Relaxed structures from a DFT study of La on Hf's site in a stack of amorphous HfO2 between Ru(0001) electrodes

They can include metastable forms and reference structures, such as a clean host or a free molecule. Learned potentials proposed many of the starting structures, and made any amorphous part.

A periodic cell (Hf43O86Ru75), relaxed in r2SCAN:
204
Lattice="9.7515 0 0 0.3751 9.7442 0 0.8912 0.2495 27.3937" pbc="T T T"
Ru 9.534 0.334 0.014
Ru 2.378 0.972 0.018
Ru 7.64 2.3 0.014
Ru 8.373 4.826 0.023
Ru 9.142 7.409 0.013
Ru 0.464 2.841 0.106
Ru 3.905 0.503 2.012
Ru 6.51 1.161 2.003
Ru 4.643 3.11 2.005
Ru 2.776 5.084 1.969
Ru 5.384 5.738 1.973
Ru 8.007 6.355 2.021
Ru 0.896 6.998 2.019
Ru 3.534 7.658 1.978
Ru 6.156 8.313 1.97
Ru 8.762 8.954 2.036
Ru 1.659 9.607 2.036
Ru 9.142 1.793 2.107
Ru 2.024 2.455 2.124
Ru 7.285 3.747 2.114
Ru 9.903 4.42 2.1
Ru 5.763 4.231 4.143
Ru 9.517 0.281 4.194
Ru 2.423 0.93 4.185
Ru 5.034 1.586 4.157
Ru 7.646 2.225 4.186
Ru 0.523 2.893 4.195
Ru 3.162 3.584 4.16
Ru 8.41 4.871 4.182
Ru 1.308 5.51 4.174
Ru 3.908 6.149 4.156
Ru 6.525 6.801 4.16
Ru 9.159 7.449 4.182
Ru 2.034 8.091 4.175
Ru 4.667 8.745 4.158
Ru 7.276 9.385 4.173
Ru 3.899 0.495 6.334
Ru 6.53 1.161 6.32
Ru 9.15 1.804 6.323
Ru 2.052 2.464 6.286
Ru 4.668 3.114 6.271
Ru 7.255 3.762 6.278
Ru 9.906 4.421 6.298
Ru 2.783 5.066 6.313
Ru 5.401 5.707 6.322
Ru 8.038 6.352 6.328
Ru 0.914 7.009 6.32
Ru 3.547 7.662 6.302
Ru 6.149 8.307 6.318
Ru 1.636 9.623 6.317
Ru 8.764 8.958 6.365
Ru 7.604 2.302 8.346
Ru 0.623 2.877 8.314
Ru 3.212 3.565 8.301
Ru 5.744 4.182 8.348
Ru 8.403 4.735 8.344
Ru 2.084 8.141 8.319
Ru 9.484 0.273 8.433
Ru 2.393 0.979 8.439
Ru 5.057 1.657 8.36
Ru 1.274 5.451 8.411
Ru 6.582 6.823 8.377
Ru 9.236 7.449 8.397
Ru 4.605 8.721 8.383
Ru 7.166 9.44 8.4
Ru 3.877 6.133 8.488
O 1.429 2.131 10.155
O 8.58 3.598 10.229
O 7.164 6.99 10.342
O 6.152 0.258 10.424
O 9.597 7.507 10.498
O 1.05 5.289 10.599
O 9.008 0.313 10.785
O 3.494 5.898 10.759
Hf 1.898 7.267 10.845
Hf 8.688 5.611 11.022
Hf 2.553 3.775 11.082
Hf 4.216 0.17 11.193
Hf 5.455 6.196 11.154
Hf 9.478 2.167 11.283
Hf 7.947 8.756 11.303
O 3.857 2.122 11.554
O 6.805 4.821 11.655
O 2.732 8.999 11.713
O 5.554 8.109 11.846
O 1.064 3.235 12.342
O 8.384 7.158 12.565
O 3.366 4.218 12.88
O 8.963 4.838 12.995
O 1.718 6.845 12.965
O 4.303 0.298 13.322
O 8.993 1.759 13.327
O 5.282 5.985 13.269
O 7.464 9.369 13.364
Hf 4.176 2.419 13.672
O 6.074 2.924 13.659
Hf 6.996 4.636 13.696
Hf 2.551 9.306 13.786
O 2.095 1.568 13.932
Hf 5.906 7.991 13.873
Hf 9.714 6.547 13.975
Hf 3.286 5.835 14.219
O 3.907 7.821 14.205
Hf 0.638 2.953 14.37
O 10.29 8.733 14.424
O 1.281 4.951 14.662
Hf 8.232 0.544 14.777
O 7.159 6.487 14.809
O 8.383 3.852 15.232
O 4.188 4.361 15.275
O 4.286 1.715 15.657
O 5.995 8.604 15.863
O 2.612 9.419 15.904
O 9.767 1.539 15.951
O 9.519 6.572 16.011
O 2.521 6.732 16.062
O 7.194 1.488 16.217
O 1.871 3.141 16.264
O 8.65 8.88 16.423
Hf 0.992 8.307 16.581
Hf 4.506 9.699 16.626
Hf 1.237 5.152 16.776
Hf 7.28 7.074 16.781
Hf 3.943 3.271 16.92
Hf 7.861 3.34 17.073
O 5.33 6.501 17.586
O 7.642 5.317 17.689
Hf 0.924 1.937 17.759
O 5.82 3.518 17.76
O 9.812 3.865 17.852
O 3.019 4.827 17.883
Hf 7.465 0.262 17.967
O 5.507 0.667 18.064
O 1.158 6.838 18.086
O 3.015 1.732 18.171
O 10.67 9.635 18.18
O 3.833 8.796 18.269
Hf 3.278 6.859 18.395
O 8.461 1.94 18.508
O 7.434 8.094 18.541
Hf 5.982 5.182 18.97
Hf 4.308 0.798 19.704
O 4.315 6.094 20.009
O 2.381 7.542 20.139
O 8.586 9.734 20.089
O 7.321 6.115 20.24
Hf 1.006 9.029 20.247
O 8.331 3.895 20.341
O 1.626 4.72 20.363
Hf 9.599 5.462 20.425
O 10.367 1.571 20.481
O 5.51 8.784 20.467
O 9.48 7.479 20.602
O 6.14 1.441 20.704
O 5.532 4.081 20.662
Hf 7.41 8.101 20.701
Hf 8.291 1.947 20.847
O 3.162 9.732 20.806
O 3.621 2.424 20.921
Hf 3.34 4.523 21.314
Hf 3.989 7.778 21.41
Hf 6.91 4.982 21.982
Hf 2.004 1.441 22.101
O 5.874 6.84 22.187
Hf 5.337 2.355 22.322
O 1.223 9.294 22.259
O 8.962 5.482 22.362
O 3.013 6.178 22.442
O 7.315 3.016 22.492
O 2.111 3.432 22.743
O 7.688 8.535 22.748
O 8.782 1.188 22.773
O 4.887 4.239 22.944
O 3.974 1.112 23.054
O 4.03 8.317 23.382
Hf 9.421 9.028 23.605
O 10.402 7.275 23.907
O 7.039 5.361 24.063
Hf 6.241 7.483 24.125
O 1.707 1.271 24.177
Hf 2.686 6.848 24.317
Hf 8.035 2.184 24.414
O 9.416 3.636 24.412
O 6.029 2.338 24.492
Hf 9.182 5.74 24.465
Hf 1.698 3.232 24.762
Hf 3.865 9.924 24.785
Hf 5.425 4.307 24.994
O 4.66 6.297 25.024
O 1.597 5.315 25.088
O 8.045 7.398 25.116
O 8.51 0.365 25.216
O 5.697 9.099 25.21
O 3.621 3.558 25.286
O 2.511 8.552 25.379
Ru 5.929 1.885 27.31
Ru 2.075 5.684 27.313
Ru 4.772 6.373 27.258
Ru 7.494 7.042 27.253
Ru 5.561 9.025 27.298
Ru 8.223 9.702 27.307
Ru 3.938 3.749 27.366
Ru 6.727 4.434 27.384
Ru 2.874 8.373 27.383

A periodic cell (Hf42LaO86Ru75), relaxed in HSE06:
204
Lattice="9.7515 0 0 0.3751 9.7442 0 0.8912 0.2495 27.3937" pbc="T T T"
Ru 3.068 3.512 0.047
Ru 5.897 4.209 0.042
Ru 9.183 7.426 0.047
Ru 9.573 0.357 0.058
Ru 2.387 0.987 0.068
Ru 7.682 2.323 0.055
Ru 8.405 4.835 0.095
Ru 2.023 8.14 0.052
Ru 0.512 2.856 0.176
Ru 3.949 0.528 2.013
Ru 6.55 1.18 1.996
Ru 4.691 3.127 2.014
Ru 2.815 5.106 1.994
Ru 5.428 5.759 1.985
Ru 8.046 6.377 2.033
Ru 0.935 7.018 2.042
Ru 3.58 7.676 2.001
Ru 6.195 8.335 1.988
Ru 8.796 8.971 2.042
Ru 1.703 9.627 2.045
Ru 9.179 1.816 2.119
Ru 9.94 4.44 2.135
Ru 2.062 2.472 2.165
Ru 7.325 3.761 2.152
Ru 5.085 1.594 4.136
Ru 3.217 3.618 4.143
Ru 5.797 4.269 4.129
Ru 3.963 6.162 4.14
Ru 6.568 6.813 4.144
Ru 4.709 8.781 4.138
Ru 9.551 0.301 4.171
Ru 2.482 0.932 4.165
Ru 7.687 2.232 4.173
Ru 0.551 2.907 4.184
Ru 8.447 4.905 4.175
Ru 1.356 5.544 4.156
Ru 9.207 7.47 4.17
Ru 2.07 8.114 4.163
Ru 7.314 9.41 4.151
Ru 2.111 2.481 6.208
Ru 4.723 3.132 6.212
Ru 7.294 3.79 6.244
Ru 9.947 4.451 6.24
Ru 2.828 5.099 6.246
Ru 3.95 0.502 6.288
Ru 6.58 1.175 6.281
Ru 9.199 1.817 6.264
Ru 5.454 5.735 6.286
Ru 8.081 6.387 6.292
Ru 0.96 7.042 6.277
Ru 3.596 7.681 6.257
Ru 6.2 8.32 6.272
Ru 8.804 8.982 6.323
Ru 1.674 9.642 6.269
Ru 0.705 2.914 8.212
Ru 3.254 3.598 8.18
Ru 2.151 8.185 8.246
Ru 2.413 1 8.346
Ru 5.12 1.686 8.283
Ru 7.63 2.338 8.269
Ru 5.783 4.179 8.268
Ru 8.458 4.736 8.272
Ru 1.311 5.467 8.312
Ru 6.648 6.859 8.347
Ru 4.654 8.728 8.294
Ru 7.184 9.453 8.337
Ru 9.53 0.297 8.358
Ru 3.902 6.131 8.407
Ru 9.288 7.48 8.351
O 1.576 2.131 9.998
O 8.614 3.711 10.107
O 6.164 0.15 10.337
O 7.215 7.039 10.334
O 1.092 5.298 10.398
O 9.659 7.526 10.467
O 9.11 0.377 10.553
O 3.548 5.834 10.59
Hf 1.949 7.237 10.769
Hf 2.668 3.771 10.896
Hf 4.149 0.114 11.044
Hf 9.578 2.246 11.039
Hf 8.731 5.66 11.009
Hf 5.498 6.173 11.049
Hf 8.089 8.857 11.223
O 3.951 2.106 11.42
O 6.905 4.839 11.632
O 5.229 8.039 11.627
O 2.626 9.019 11.711
O 1.136 3.357 12.123
O 8.377 7.244 12.591
O 3.458 4.139 12.732
O 1.729 6.581 12.712
O 9.014 2.058 12.976
O 9.01 4.871 13.032
O 5.27 5.902 13.119
O 7.652 9.73 13.096
O 4.247 0.302 13.207
Hf 4.171 2.364 13.563
O 2.161 1.684 13.746
O 6.221 2.724 13.659
Hf 7.005 4.647 13.684
Hf 2.617 9.369 13.759
Hf 9.807 6.571 13.932
La 6.034 8.091 13.862
Hf 3.342 5.741 13.974
Hf 0.695 3.079 14.141
O 3.652 7.728 14.338
O 0.807 8.502 14.313
Hf 7.753 1.459 14.421
O 1.391 5.09 14.709
O 7.121 6.213 14.965
O 8.225 3.57 15.111
O 4.294 4.416 15.148
O 9.712 1.432 15.419
O 4.379 1.743 15.568
O 1.969 3.133 15.969
O 9.524 6.587 15.968
O 2.51 9.75 15.99
O 5.849 8.508 16.119
O 7.187 1.492 16.361
Hf 10.495 8.49 16.355
O 8.464 8.774 16.417
Hf 3.931 3.366 16.813
O 2.1 7.089 16.835
Hf 4.53 9.821 16.754
Hf 7.244 7.064 16.859
Hf 1.057 5.147 16.97
Hf 1.152 1.689 17.122
Hf 7.751 3.289 17.184
O 9.784 3.387 17.499
O 7.56 5.239 17.732
O 5.672 3.557 17.82
O 2.929 4.875 17.778
O 5.286 6.494 17.757
Hf 7.537 0.222 18.042
O 3.08 1.75 17.997
O 10.368 9.741 18.056
O 5.535 0.655 18.177
Hf 3.364 6.925 18.404
O 3.822 8.887 18.365
O 10.044 5.976 18.551
O 7.407 8.081 18.647
O 7.95 2.079 18.79
Hf 5.963 5.147 19.099
Hf 4.325 0.734 19.789
O 2.264 7.542 20.03
O 4.237 6.014 20.11
O 8.599 9.714 20.15
O 7.316 6.108 20.332
Hf 9.709 5.532 20.445
Hf 10.684 9.084 20.377
O 1.658 4.598 20.508
O 8.46 3.947 20.584
O 5.437 8.7 20.553
O 10.276 1.503 20.728
O 5.591 4.014 20.766
Hf 7.397 8.092 20.764
O 6.089 1.309 20.869
Hf 8.244 1.977 20.892
O 9.461 7.546 20.896
O 3.107 9.693 20.871
O 3.616 2.376 20.996
Hf 3.344 4.481 21.41
Hf 3.896 7.722 21.46
Hf 6.973 4.966 22.081
Hf 1.992 1.408 22.191
O 5.785 6.745 22.27
Hf 5.318 2.313 22.406
O 1.23 9.229 22.387
O 2.908 6.176 22.499
O 7.276 2.982 22.613
O 8.905 5.571 22.567
O 7.561 8.494 22.85
O 8.669 1.092 22.871
O 2.119 3.384 22.858
O 3.97 1.064 23.131
O 4.823 4.181 23.058
O 4.016 8.271 23.451
Hf 9.335 8.959 23.649
O 10.367 7.277 24.149
O 6.974 5.325 24.175
Hf 6.177 7.437 24.168
O 1.706 1.239 24.274
Hf 2.642 6.833 24.388
Hf 8.019 2.117 24.487
O 9.394 3.583 24.533
Hf 9.121 5.704 24.556
O 6.021 2.297 24.666
Hf 1.683 3.205 24.82
Hf 3.868 9.886 24.841
Hf 5.383 4.272 25.059
O 4.605 6.259 25.132
O 1.626 5.274 25.196
O 7.968 7.352 25.209
O 8.501 0.291 25.299
O 5.674 9.063 25.293
O 3.606 3.46 25.421
O 2.545 8.52 25.485
Ru 5.986 1.92 27.315
Ru 4.792 6.377 27.306
Ru 7.536 7.059 27.295
Ru 5.587 9.038 27.341
Ru 8.264 9.717 27.34
Ru 2.103 5.675 27.36

A periodic cell (Hf42LaO86Ru75), relaxed in HSE06:
204
Lattice="9.7515 0 0 0.3751 9.7442 0 0.8912 0.2495 27.3937" pbc="T T T"
Ru 9.426 0.316 0.035
Ru 2.971 3.475 0.04
Ru 9.047 7.393 0.014
Ru 1.933 8.132 0.007
Ru 2.253 0.964 0.054
Ru 7.533 2.289 0.061
Ru 0.39 2.823 0.137
Ru 5.755 4.16 0.051
Ru 8.278 4.787 0.084
Ru 3.8 0.483 2.021
Ru 6.421 1.137 2.011
Ru 4.548 3.092 2.018
Ru 2.671 5.068 1.981
Ru 5.286 5.719 1.995
Ru 7.914 6.332 2.026
Ru 0.798 6.978 1.997
Ru 3.432 7.639 1.99
Ru 6.057 8.295 1.997
Ru 8.656 8.927 2.037
Ru 1.556 9.583 2.014
Ru 9.037 1.784 2.11
Ru 1.909 2.44 2.145
Ru 9.796 4.398 2.111
Ru 7.183 3.714 2.159
Ru 4.931 1.546 4.145
Ru 3.052 3.565 4.139
Ru 5.653 4.219 4.135
Ru 3.803 6.115 4.126
Ru 1.909 8.066 4.139
Ru 4.564 8.721 4.139
Ru 9.397 0.261 4.161
Ru 2.307 0.891 4.151
Ru 7.528 2.189 4.188
Ru 0.388 2.871 4.179
Ru 8.299 4.856 4.181
Ru 1.184 5.495 4.15
Ru 6.419 6.77 4.157
Ru 9.049 7.419 4.161
Ru 7.153 9.359 4.164
Ru 1.92 2.44 6.206
Ru 4.553 3.094 6.191
Ru 2.646 5.041 6.226
Ru 3.405 7.637 6.24
Ru 1.492 9.584 6.242
Ru 3.782 0.46 6.288
Ru 6.408 1.111 6.301
Ru 9.038 1.776 6.272
Ru 7.133 3.73 6.268
Ru 9.772 4.39 6.273
Ru 5.298 5.68 6.277
Ru 7.912 6.333 6.316
Ru 0.774 6.994 6.261
Ru 6.049 8.261 6.3
Ru 8.627 8.943 6.324
Ru 0.503 2.854 8.239
Ru 3.06 3.505 8.183
Ru 1.959 8.111 8.232
Ru 9.37 0.311 8.332
Ru 2.305 0.905 8.265
Ru 4.888 1.632 8.273
Ru 7.466 2.24 8.28
Ru 5.605 4.121 8.274
Ru 8.25 4.68 8.324
Ru 1.127 5.458 8.321
Ru 3.713 6.064 8.278
Ru 4.472 8.709 8.281
Ru 6.47 6.749 8.394
Ru 9.114 7.505 8.354
Ru 7.009 9.362 8.427
O 0.891 2.616 10.178
O 3.304 5.704 10.251
O 8.169 4.067 10.381
O 9.62 7.788 10.391
O 0.935 5.436 10.452
O 6.885 6.704 10.462
O 6.359 9.54 10.63
O 8.753 0.957 10.785
Hf 2.071 7.306 10.841
Hf 2.429 3.788 10.893
Hf 8.724 5.935 11.01
Hf 3.96 0.113 11.076
Hf 5.138 5.876 11.088
O 4.373 7.681 11.307
Hf 8.187 9.098 11.301
O 3.628 2.11 11.46
Hf 9.217 2.744 11.568
O 2.395 9.196 11.709
O 3.674 4.613 12.369
O 1.175 3.419 12.482
O 8.483 7.37 12.535
O 8.716 4.846 12.831
O 1.549 6.686 12.784
O 5.913 5.719 12.934
O 4.281 0.228 13.095
O 6.118 2.891 13.213
O 7.74 9.649 13.252
O 9.113 1.894 13.493
Hf 4.224 2.405 13.507
La 6.086 7.98 13.663
Hf 2.611 9.279 13.777
O 2.241 1.548 13.933
Hf 3.052 5.772 13.992
O 3.795 7.605 13.961
Hf 7.019 4.416 14.089
Hf 9.544 6.484 14.064
Hf 0.849 2.881 14.514
O 10.397 8.643 14.462
O 1.245 4.969 14.63
Hf 8.431 0.522 14.847
O 3.824 4.077 14.826
O 7.532 6.408 14.88
O 8.739 3.835 15.358
O 4.486 1.664 15.513
O 2.782 9.339 15.841
O 6.172 4.047 15.869
O 9.969 1.411 16.035
O 6.007 8.447 15.957
O 9.693 6.562 16.099
O 2.587 6.704 16.097
O 7.338 1.447 16.237
O 1.951 3.107 16.336
O 8.756 8.841 16.435
Hf 1.135 8.256 16.571
Hf 4.284 3.316 16.718
Hf 4.625 9.717 16.67
Hf 1.393 5.099 16.752
Hf 7.28 7.017 16.88
Hf 7.753 3.35 17.05
O 3.258 4.786 17.723
O 5.475 6.403 17.721
Hf 1.071 1.953 17.857
O 7.813 5.264 17.918
Hf 7.667 0.229 18.01
O 5.692 0.556 18.099
O 3.251 1.677 18.069
O 10.086 3.957 18.106
O 5.83 3.359 18.184
O 1.235 6.657 18.191
O 3.9 8.68 18.19
O 1.012 9.596 18.193
Hf 3.409 6.777 18.41
O 8.531 2.018 18.537
O 7.631 8.054 18.575
Hf 6.068 5.091 19.169
Hf 4.501 0.887 19.714
Hf 9.718 5.468 19.716
O 4.386 6.025 20.078
O 2.559 7.579 20.128
O 8.711 9.744 20.149
Hf 1.13 8.983 20.229
O 7.489 6.097 20.296
O 0.756 1.543 20.409
O 1.668 4.854 20.372
O 9.624 7.413 20.475
O 5.682 8.805 20.468
O 8.623 3.953 20.562
O 6.266 1.523 20.728
Hf 7.575 8.074 20.758
O 3.347 9.771 20.79
Hf 8.419 1.986 20.875
O 3.703 2.517 20.899
O 5.718 4.151 20.946
Hf 3.303 4.583 21.409
Hf 4.15 7.814 21.403
Hf 2.11 1.442 22.069
Hf 7.294 5.041 22.084
O 6.04 6.85 22.211
O 1.349 9.27 22.247
Hf 5.417 2.483 22.325
O 3.046 6.298 22.479
O 7.403 3.04 22.585
O 2.024 3.428 22.71
O 9.054 5.749 22.677
O 8.976 1.301 22.811
O 7.84 8.565 22.812
O 4.065 1.156 22.997
O 4.606 4.167 23.116
O 4.209 8.348 23.405
Hf 9.558 9.128 23.603
O 1.815 1.272 24.168
O 6.976 5.307 24.16
Hf 6.241 7.447 24.17
O 10.435 7.454 24.324
Hf 2.72 6.93 24.352
Hf 8.064 2.218 24.466
O 6.048 2.353 24.524
O 9.432 3.674 24.575
Hf 9.212 5.802 24.621
Hf 1.713 3.24 24.715
Hf 3.658 0.256 24.752
Hf 5.331 4.283 25.01
O 1.726 5.315 25.102
O 4.641 6.3 25.102
O 8.559 0.398 25.241
O 7.939 7.326 25.306
O 5.762 9.091 25.302
O 3.609 3.31 25.43
O 2.743 8.623 25.417
Ru 1.986 5.637 27.315
Ru 4.687 6.348 27.298
Ru 7.404 7.021 27.329
Ru 5.484 9.002 27.347
Ru 8.13 9.678 27.348
Ru 5.866 1.88 27.364

A periodic cell (Hf42LaO86Ru75), relaxed in HSE06:
204
Lattice="9.7515 0 0 0.3751 9.7442 0 0.8912 0.2495 27.3937" pbc="T T T"
Ru 3.001 3.485 0.041
Ru 9.092 7.405 0.05
Ru 9.483 0.34 0.079
Ru 2.314 0.962 0.083
Ru 7.576 2.297 0.08
Ru 5.779 4.169 0.054
Ru 8.321 4.812 0.111
Ru 1.951 8.136 0.05
Ru 0.42 2.838 0.174
Ru 3.851 0.502 2.047
Ru 6.464 1.162 2.041
Ru 4.596 3.112 2.042
Ru 2.721 5.082 2.001
Ru 5.336 5.735 2.013
Ru 0.842 6.994 2.039
Ru 3.482 7.653 2.018
Ru 6.102 8.311 2.021
Ru 9.084 1.802 2.148
Ru 9.846 4.42 2.141
Ru 7.952 6.356 2.054
Ru 8.701 8.946 2.062
Ru 1.605 9.609 2.066
Ru 1.963 2.449 2.175
Ru 7.23 3.74 2.17
Ru 9.447 0.275 4.193
Ru 2.386 0.913 4.19
Ru 4.98 1.567 4.173
Ru 7.582 2.223 4.205
Ru 0.452 2.906 4.207
Ru 3.1 3.598 4.166
Ru 5.711 4.252 4.16
Ru 8.351 4.879 4.204
Ru 1.252 5.518 4.175
Ru 3.857 6.138 4.159
Ru 6.47 6.804 4.183
Ru 9.102 7.452 4.192
Ru 1.969 8.087 4.173
Ru 4.612 8.756 4.174
Ru 7.211 9.383 4.185
Ru 1.991 2.453 6.231
Ru 4.608 3.12 6.242
Ru 3.838 0.48 6.334
Ru 6.468 1.15 6.316
Ru 9.099 1.812 6.285
Ru 7.201 3.776 6.296
Ru 9.834 4.446 6.3
Ru 2.709 5.068 6.286
Ru 5.364 5.722 6.311
Ru 7.975 6.359 6.342
Ru 0.844 7.015 6.285
Ru 3.469 7.661 6.293
Ru 1.576 9.622 6.273
Ru 6.087 8.303 6.353
Ru 8.687 8.967 6.357
Ru 0.584 2.909 8.244
Ru 3.136 3.521 8.207
Ru 1.982 8.133 8.241
Ru 5.017 1.728 8.305
Ru 7.518 2.294 8.287
Ru 5.693 4.15 8.302
Ru 9.445 0.325 8.364
Ru 2.286 1.01 8.376
Ru 8.348 4.716 8.377
Ru 1.211 5.503 8.389
Ru 3.788 6.078 8.36
Ru 6.577 6.864 8.428
Ru 9.205 7.5 8.388
Ru 4.556 8.589 8.425
Ru 7.064 9.451 8.408
O 1.457 2.306 10.047
O 8.567 3.868 10.339
O 6.134 0.138 10.527
O 9.102 0.586 10.532
O 3.517 5.775 10.489
O 7.111 7.248 10.492
O 9.702 7.673 10.45
O 4.414 8.091 10.548
O 1.101 5.502 10.573
Hf 2.215 7.433 10.792
Hf 4.103 0.383 10.965
Hf 2.624 3.919 10.989
Hf 5.416 6.232 10.988
Hf 8.726 5.843 11.056
Hf 9.542 2.389 11.23
Hf 8.211 8.978 11.222
O 3.932 2.364 11.435
O 2.536 9.329 11.733
O 6.842 5.161 11.92
O 1.189 3.383 12.263
O 8.58 7.389 12.639
O 3.516 4.377 12.814
O 4.816 6.673 12.869
O 4.393 0.395 12.978
O 9.158 5.02 12.991
O 2.038 7.028 12.963
O 7.82 9.732 13.131
O 9.134 1.977 13.26
Hf 4.319 2.538 13.535
O 6.231 2.954 13.616
Hf 7.315 4.568 13.817
La 6.152 8.267 13.838
Hf 2.656 9.49 13.755
O 2.256 1.719 13.859
Hf 10.004 6.722 13.904
Hf 3.452 5.944 14.19
Hf 0.806 3.095 14.267
O 10.487 8.831 14.418
O 1.491 5.059 14.568
Hf 8.432 0.684 14.752
O 4.001 8.402 14.789
O 6.864 6.157 14.949
O 4.344 4.389 15.156
O 8.674 3.944 15.284
O 4.396 1.664 15.519
O 9.793 1.754 15.856
O 9.587 6.627 15.881
O 2.039 3.149 16.116
O 2.538 6.795 16.097
O 6.278 8.63 16.123
O 7.273 1.538 16.168
O 2.398 9.868 16.157
O 8.874 9.032 16.355
Hf 1.054 8.305 16.63
Hf 4.488 9.621 16.555
Hf 1.336 5.093 16.668
Hf 4.125 3.244 16.78
Hf 7.193 6.932 16.855
Hf 8.049 3.271 17.105
Hf 1.233 1.714 17.491
O 5.959 3.538 17.683
O 3.112 4.773 17.738
O 5.428 6.393 17.697
Hf 7.448 0.213 17.886
O 10.009 3.767 17.865
O 7.884 5.242 17.92
O 5.496 0.601 18.054
O 3.198 1.733 18.095
O 1.091 6.606 18.119
O 3.767 8.622 18.09
O 10.705 9.588 18.264
Hf 3.309 6.725 18.442
O 7.627 8.033 18.506
O 8.338 1.904 18.583
Hf 6.045 5.034 19.114
Hf 4.401 0.779 19.749
Hf 9.578 5.469 19.677
O 4.315 5.897 20.065
O 2.469 7.529 20.113
O 8.64 9.68 20.184
O 1.551 4.807 20.286
O 7.384 6.073 20.263
Hf 1.022 8.974 20.31
O 5.551 8.662 20.375
O 8.582 3.905 20.487
O 9.537 7.354 20.484
O 10.379 1.468 20.617
O 5.815 3.939 20.732
Hf 7.491 8.062 20.727
O 6.126 1.345 20.752
O 3.241 9.699 20.839
Hf 8.368 1.934 20.87
O 3.622 2.465 20.916
Hf 3.091 4.498 21.414
Hf 4.06 7.706 21.432
Hf 7.15 4.986 22.058
Hf 2.034 1.371 22.156
O 5.914 6.778 22.2
Hf 5.35 2.418 22.307
O 1.251 9.185 22.333
O 7.349 2.987 22.549
O 2.929 6.221 22.484
O 8.936 5.671 22.628
O 1.973 3.385 22.759
O 7.704 8.491 22.786
O 8.819 1.183 22.853
O 4.002 1.126 23.049
O 4.729 4.213 22.976
O 4.123 8.299 23.403
Hf 9.405 9.036 23.655
O 1.753 1.244 24.231
O 6.947 5.3 24.153
Hf 6.185 7.422 24.157
O 10.375 7.383 24.299
Hf 2.654 6.887 24.372
Hf 7.995 2.168 24.461
O 5.989 2.337 24.506
O 9.37 3.62 24.555
Hf 9.134 5.745 24.579
Hf 1.644 3.204 24.82
Hf 3.972 9.957 24.807
Hf 5.321 4.273 24.991
O 1.646 5.287 25.128
O 4.601 6.276 25.105
O 8.446 0.347 25.277
O 7.914 7.33 25.252
O 5.711 9.053 25.3
O 3.571 3.421 25.385
O 2.688 8.57 25.455
Ru 2.019 5.65 27.349
Ru 4.725 6.36 27.318
Ru 7.444 7.043 27.328
Ru 5.898 1.892 27.387
Ru 5.524 9.012 27.365
Ru 8.175 9.704 27.362
